Calculated properties

With r2SCAN, we obtain for trigonal Na2BaMg(PO4)2 (P-3) a c_v at 298 K of 0.621 J g⁻¹ K⁻¹.
Calculations on Bi2Ti4O11 (C2/c) with r2SCAN yield a c_v at 298 K of 0.417 J g⁻¹ K⁻¹.
Calculations on Li2NiW2O8 (P-1) with r2SCAN+U yield a c_v at 298 K of 0.416 J g⁻¹ K⁻¹.
With r2SCAN, we obtain for hexagonal thallium(I) arsenate (P6_3) a c_v at 298 K of 0.221 J g⁻¹ K⁻¹.